DFT (r2SCAN) gives FeIr$_{2}$Ni (I4/mmm, no. 139) a DOS at E$_{F}$ with SOC of 0.60 per eV per atom and an E$_{coh}$ with spin-orbit coupling of 5.58 eV atom⁻¹. r2SCAN shifted to the HSE06 gap predicts that Ag$_{2}$Al$_{2}$GeS$_{6}$ (C2/m, no. 12) has a computed absorption onset relative to the band gap of 0.36 eV, a direct absorption onset at α = 10 μm⁻¹ of 3.10 eV, an α$_{direct}$ at λ = 589 nm of 0.00 per μm and a η$_{max}$ of an ideal 0.5 μm thick solar cell (direct transitions only) of 10.9 %. DFT (r2SCAN) gives Hf5ZrN5 (C2/m) an intensity reflection coefficient at 450 nm of 55 %, an intensity reflection coefficient at 550 nm of 63 %, an intensity reflection coefficient at 633 nm of 64 % and an intensity reflection coefficient at 650 nm of 64 %. DFT (r2SCAN) gives Al$_{2}$FePd$_{5}$ (Pbam, no. 55) a density of states at the Fermi energy of 0.36 per eV per atom.